formula, case, theory, theoretical bandgap [eV]
Ag₃In intermetallic, "slab model of the (111) surface, around 10 angstroms thick, outermost indium swapped out for tin", DFT (PBEsol), 0.0